Q: What does LAK on r2SCAN geometries give for the O atom (of those within 4 Å) whose 1s level changes most at an O vacancy (charge 0) in a-InGaZnO4 at a low density of 5.24 g/cm³ (remark: such values missed their lab check; a learned potential made the glass; some sites aren't minima in HSE06; some sites include a lasting rearrangement of the glass)?
A: The size of the quadrupole coupling C_Q of ¹⁷O (mean over 32 sites) is 3.78 MHz, the size of the quadrupole coupling C_Q of ¹⁷O (lowest of 32 sites) is 1.13 MHz, the size of the quadrupole coupling C_Q of ¹⁷O (highest of 32 sites) is 5.73 MHz, the scatter (1σ) of the size of the quadrupole coupling C_Q of ¹⁷O (over 32 sites) is 1.38 MHz, the size of the quadrupole coupling C_Q of ¹⁷O (mean over the 4 sites where it's bonded to 1 Ga and 2 Zn) is 5.03 MHz and the size of the quadrupole coupling C_Q of ¹⁷O (mean over the 3 sites where it's bonded to 1 Ga and 3 Zn) is 2.23 MHz.